compound  case  theory  remark  result
acid hydrolysis of the Al–N bond in the AlN cluster model Al(OH)2(H2O)-NHAl(OH)2(H2O) by aqueous H3O⁺  3 more waters included explicitly, 1 mol dm⁻³ etchant, proceeds by hydrolysis  ωB97M-V/SMD//B3LYP-D4  this method missed its lab check; includes the metal's uptake of water; the metal may hold too few waters; forms with a further bridge, which can be much lower, were left out  electronic energy of the reactant complex relative to the isolated reactants -120.5 kJ mol⁻¹; ΔE_elec(TS, Al–N cleavage) vs. separated reactants -41.4 kJ mol⁻¹; relative electronic energy of the product complex (separated reactants set to zero) -140.5 kJ mol⁻¹
the reaction Ru(cymene)(chd)* + O* → Ru(chd)* + cyclo[C(CH(CH3)2)CH(O)CHC(CH3)CHCH]* on Ru(0001)  chd: 1,3-cyclohexadiene, cymene: p-cymene  RPBE//rev-vdW-DF2  this method puts whole depositions too far uphill  ΔrE for separately adsorbed species -0.86 eV
the second intermediate in the aqueous cleavage of the Y-O bond of YCl2(H2O)-OY(OH)2(H2O) (a cluster model of Y2O3) by HF2⁻  3 further explicit waters, etchant at 1 mol/L, a path on which the metal first binds the new group; at this point: with the bond whole and a new group other than water on the metal  ωB97M-V/SMD//B3LYP-D4  -  WBI(Y–O_leaving) 0.45; intrinsic atomic orbital partial charge on the central yttrium atom 1.20 e; leaving-oxygen IAO charge -0.84 e
substitutional defect Ge_Se in an unsupported 1T-PtSe2 sheet one monolayer thick  -  r²SCAN+rVV10  such values missed their lab check  (+/0) level relative to the valence band maximum -0.07 eV; (+/0) level's depth below the conduction band minimum 1.64 eV; CTL (+1/0) w.r.t. vacuum -6.02 eV; (0/-) level relative to the valence band maximum 1.28 eV; (0/-) level's depth below the conduction band minimum 0.30 eV; CTL (0/-1) w.r.t. vacuum -4.67 eV
gas-phase dissociative ionization e⁻ + Y(EtCp) → Y⁺ + EtCp + 2 e⁻  -  r²SCAN-D4//ωB97X-D3(BJ)  not checked against measurements; a ground state's spin is unsure  thermochemical onset at 0 K 9.78 eV
cyclo[CH2CH2CHCHCH] adsorbed on Al-terminated γ-TiAl(110)  -  rev-vdW-DF2  -  minimum adsorbate–surface C–Al distance 2.19 angstrom; length of the longest C-C bond within the adsorbed species 1.56 angstrom
single Re atom on freestanding 1H-WS2 monolayer with one S vacancy in the top S layer  -  r²SCAN+rVV10  this method missed its lab check; a second code binds it more weakly  binding energy at the global-minimum site with respect to the free atom, positive if bound 4.67 eV; transition-state energy for penetration relative to the free atom -0.35 eV
F at a subsurface interstitial site of Si-terminated TaSi2(10-12)  F: 1.0 at./nm², strongest-binding site 2.15–4.3 Å deep  rev-vdW-DF2  a host atom moved far off its site  F height above the topmost atoms of the clean surface -3.57 angstrom; nearest-neighbor F–Si distance 1.78 angstrom; F Bader charge -0.95 e